When an O atom (bonded to 3 In and 1 Zn; 3.22 Å from the defect) at an O vacancy holding one H (charge +1; as H on metal; the missing O was bonded to 1 In, 1 Ga and 1 Zn; nearest metals Ga at 1.9 Å, Zn at 1.9 Å, In at 2.2 Å, Ga at 3.5 Å and Ga at 3.5 Å) in amorphous InGaZnO4 (cooled at 3 K/ps) is calculated with r2SCAN (remark: such values missed their lab check; a learned potential made the glass), the electric quadrupole coupling constant C_Q of the O-17 nucleus is 2.81 MHz and the EFG asymmetry parameter η is 0.89.